Simulation summary

the product complex of the gas-phase ligand exchange ZrF4 + AlCl3 → ZrClF3 + AlCl2F, singlet | ωB97X-D3(BJ) | r(Zr–F) of the scissile bond: 2.16 Å | Mayer bond order for the zirconium–fluorine bond that undergoes cleavage in the reaction: 0.35 | r(Al–Cl) of the scissile bond: 4.39 Å | Mayer bond order for the aluminum–chlorine bond that undergoes cleavage in the reaction: 0.00 | zirconium–chlorine distance for the bond that the reaction forms: 2.31 Å | Mayer bond order of the Zr–Cl bond formed in the reaction: 1.13
gaseous ZrF2Cl2 | PBE0-D3(BJ) | Zr-F bond length (central atom to ligand): 1.878 Å | Zr-Cl bond length (central atom to ligand): 2.332 Å | intrinsic atomic orbital charge on the central Zr: 1.65 e | q_Bader(Zr), central atom: 2.59 e
gaseous ZrF(NMe2)⁻, doublet, anion of: (dimethylamido)fluorozirconium | ωB97X-D3(BJ) | d(Zr–F): 1.966 Å | d(Zr–N): 2.072 Å | θ_F-Zr-N: 135 °
complex of Zr(CH3)F3 with Al(CH3)2F formed when ZrF4 and Al(CH3)3 exchange ligands in the gas phase, S = 0 | ωB97X-D3(BJ) | r(Zr–F) of the scissile bond: 2.14 Å | Mayer bond order for the zirconium–fluorine bond that undergoes cleavage in the reaction: 0.39 | r(Al–C) of the scissile bond: 4.18 Å | Mayer bond order for the aluminum–carbon bond that undergoes cleavage in the reaction: 0.00 | zirconium–carbon distance for the bond that the reaction forms: 2.19 Å | Mayer bond order of the Zr–C bond formed in the reaction: 1.09
intermediate species in the vapor-phase ligand exchange of ZrF4 with AlCl3 producing ZrClF3 and AlCl2F, singlet state, old and new bonds both present | ωB97X-D3(BJ) | r(Zr–F) of the scissile bond: 2.18 Å | Mayer bond order for the zirconium–fluorine bond that undergoes cleavage in the reaction: 0.33 | r(Al–Cl) of the scissile bond: 2.25 Å | Mayer bond order for the aluminum–chlorine bond that undergoes cleavage in the reaction: 0.69 | zirconium–chlorine distance for the bond that the reaction forms: 2.57 Å | Mayer bond order of the Zr–Cl bond formed in the reaction: 0.55